When Sc on Hf's site next to interstitial Cu in monoclinic HfO2 (P21/c) (charge -2) is calculated with DFT (r2SCAN), the net atomic charge from Bader analysis for one Hf atom 4.0 Å from the center of the defect is 2.56 e, the net atomic charge from Bader analysis for one O atom 4.1 Å from the center of the defect is -1.36 e, the net atomic charge from Bader analysis for one O atom 5.5 Å from the center of the defect is -1.30 e, the net atomic charge from Bader analysis for one Hf atom 5.6 Å from the center of the defect is 2.63 e and the net atomic charge from Bader analysis for one Hf atom 5.9 Å from the center of the defect is 2.64 e.
We ran r²SCAN+rVV10 on the reaction N-H* + ZrCp(NMe2)3 → N-Zr(C5H5)(NMe2)2* + HNMe2 (first ligand exchange) on (101) face of α-cristobalite (SiO2) bearing 4.9 NH2 per square nanometre (1.63 nm² supercell) (remark: the surface is metastable, as it has a lower form) and found that its top of the slab's occupied states referenced to vacuum before the step is -5.93 eV, its slab LUMO energy relative to vacuum before the reaction step is -0.50 eV, its transition-state shift in the cell's outward dipole with respect to the surface before the reaction step is -0.34 e Å and its q_Hirshfeld(reacting H) at the TS is 0.05 e.